Q: What does OFR2 give for La2PtAu [R-3m]?
A: The cell volume per atom is 27.7 Å^3/atom.

Q: What does GAM give for cubic cesium niobium fluoride (CsNbF3) [No. 221]?
A: The cell volume per atom is 17.9 Å^3/atom.

Q: What does r²SCAN give for chalcopyrite-type zinc tin antimonide (+1.5% biaxial strain parallel to (110))?
A: The cell volume per atom is 32.2 Å^3/atom.

Q: What does N12 give for monoclinic hafnium titanium carbide (HfTi3C2) [No. 6]?
A: The cell volume per atom is 13.5 Å^3/atom.